Simulation summary

SevenNet-l3i5 (machine-learned potential) run on Ag2Au2SnPbO4 (C2) finished: atomic volume = 18 Å³ per atom
DFT (LDA) run on Hg3ZnSe4 (R3m, no. 160) finished: min. optical phonon freq. at Γ (imag. as negative) = 19.85 1/cm
BEEF-vdW run on W2IrCo (P4/mmm, no. 123) finished: ab-plane ρ × λ = 7.547 10⁻¹⁶ Ω m², ρλ along the c-axis = 11.81 10⁻¹⁶ Ω m²
DFT-HSE06 run on BaCaAg2Sn2 (Imm2, no. 44), biaxially strained by -1.5% in the (100) plane finished: electronic density of states near the Fermi level (within about 0.2 eV) = 0.220 states/eV per atom, elastic strain energy = 3.268 meV per atom, mean in-plane stress (negative in compression) = -1.267 GPa
DFT-HSE06 run on AlBAs2 (R3m, no. 160), -3% [1-100] uniaxial strain finished: calculated smallest valence-to-conduction band gap at the same k-point = 1.310 eV, elastic strain energy = 8.732 meV per atom, applied uniaxial stress (σ > 0 for tension) = -5.154 GPa
AM05 run on CoIn (Pm-3m, no. 221) finished: electronic density of states near the Fermi level (within about 0.2 eV) = 0.745 states/eV per atom, mean Fermi velocity ⟨vF⟩ = 3.050 10⁵ m/s, spin polarization near the Fermi level = 28.74 %, highest spin moment of any atom = 0.264 μ_B
GFN1-xTB (tight binding) run on SnGeSi4 (I-4m2, no. 119) finished: polycrystalline shear modulus in the Voigt-Reuss-Hill approximation = 32.62 GPa, Hill Young's modulus EH = 85.98 GPa, elastic stiffness c11 = 129.8 GPa, elastic stiffness c12 = 43.84 GPa, elastic stiffness c13 = 63.13 GPa, elastic stiffness c33 = 108.0 GPa
MACE-MPA-0 (machine-learned potential) run on TlSe-type InGaTe2, pressure: 2 GPa (remark: without LO-TO splitting) finished: top zone-centre optical mode = 215 1/cm